ωB97X predicts that ordered Rb<sub>2</sub>S<sub>0.5</sub>Se<sub>0.5</sub> in R-3m has a theoretical band gap of 6.72 eV.